Calculated properties

compound	method	remark	adsorption energy E_ads at the most favourable site (referenced to the free atom, positive means bound) [eV]	energy relative to ½ Cl2 (at its deepest site) [eV]
isolated chlorine atom on freestanding graphene with a one-ring, six-atom nanopore whose 6 rim carbons are replaced by nitrogen	rev-vdW-DF2 on r2SCAN+rVV10 geometries	barely checked against measurements	0.71	0.71